DFT results

According to r2SCAN, DyNi2Si2 (dysprosium nickel silicide) (space group I4/mmm) has an energy of formation of -0.8 eV/atom.
According to r2SCAN, Ti4Ni2P3 (titanium nickel phosphide) (space group Amm2) has an energy of formation of -1.1 eV/atom.
At the PET-OMAD-S (machine-learned potential) level, Hf5TiN5 (hafnium titanium nitride) (space group C2/m) shows an energy of formation of -1.8 eV/atom.
At the r2SCAN level, CaSn2Bi2 intermetallic (space group R-3m) shows an energy of formation of -0.3 eV/atom.
At the r²SCAN+D3(BJ) level, Al4SeS3Cl4 (space group P3m1) shows an energy of formation of -1.5 eV/atom.
According to PBEsol, Be2MgZn5S8 (beryllium magnesium zinc sulfide) (space group Amm2) (remark: doubtful: it relaxed to a cell whose proportions differ from the given one's by over 8%) has an energy of formation of -0.9 eV/atom.
According to LDA, Ti5In intermetallic (space group Amm2) (remark: doubtful: it includes the strain energy of another functional's geometry) has an energy of formation of 0.0 eV/atom.
According to LDA, In2GaTe3 (indium gallium telluride) (space group C2/m) (remark: doubtful: it includes the strain energy of another functional's geometry) has an energy of formation of -0.3 eV/atom.
At the MS-PBEl level, HfPd5Al (space group P4/mmm) (remark: doubtful: it includes the strain energy of another functional's geometry) shows an energy of formation of -0.8 eV/atom.
According to PBEsol, Ba4Sr3CaTe8 (barium strontium calcium telluride) (space group R-3m) has an energy of formation of -1.7 eV/atom.
At the HSE06 level, BaSrBi4S12 (space group C2/m) shows an energy of formation of -0.3 eV/atom.
At the PBEsol level, InGaSbBi (space group I212121) shows an energy of formation of 0.0 eV/atom.
At the MACE-MPA-0 (machine-learned potential) level, Ca2MgO3 (calcium magnesium oxide) (space group Immm) shows an energy of formation of -2.9 eV/atom.
According to vdW-DF2, Ag4BiSb3O4S4 (space group I4mm) (remark: doubtful: it includes the strain energy of another functional's geometry) has an energy of formation of -0.5 eV/atom.
According to PBEsol, TiNb3Ni4 intermetallic (space group I4mm) has an energy of formation of -0.2 eV/atom.
At the HSE06 level, CrRh2 intermetallic (space group P6_3/mmc) (remark: doubtful: it includes the strain energy of another functional's geometry) shows an energy of formation of 0.3 eV/atom.
According to PBEsol, Ni4CoAu2In3 intermetallic (space group Pm) has an energy of formation of 0.0 eV/atom.
According to PBEsol, PdPtSi2 (space group Pmn21) has an energy of formation of -0.7 eV/atom.
According to HSE06, MnAg4Au4Cu2 intermetallic (space group Cm) (remark: doubtful: it includes the strain energy of another functional's geometry) has an energy of formation of -0.1 eV/atom.
According to MS1, MgVO3 (magnesium vanadium oxide) (space group Cmcm) (remark: doubtful: it includes the strain energy of another functional's geometry) has an energy of formation of -2.7 eV/atom.
According to LDA, Zr6CuAs2 (space group P-62m) (remark: doubtful: it includes the strain energy of another functional's geometry) has an energy of formation of -0.7 eV/atom.
According to PET-OMat-S (machine-learned potential), Fe2Rh8PtAuGa4 (space group I4/mmm) has an energy of formation of -0.3 eV/atom.
At the r2SCAN level, YLu3Sc4In2N10 (space group C2) shows an energy of formation of -1.7 eV/atom.
At the HSE06 level, Rh2Cu5 intermetallic (space group C2/c) (remark: doubtful: it includes the strain energy of another functional's geometry) shows an energy of formation of 0.1 eV/atom.